tetragonal In4Rh5V (#123) by r2SCAN with spin–orbit coupling => orbital contribution to the V magnetic moment with spins oriented along the a axis 0.007 Bohr magnetons, V orbital magnetic moment (spin quantization axis along b) 0.005 Bohr magnetons
tetragonal SnAu2Ca2 (#127) by r2SCAN => zz component of the Au electric-field-gradient tensor in its principal axis system 27.7 ×10²¹ V/m², asymmetry parameter η of the Au EFG tensor 0.10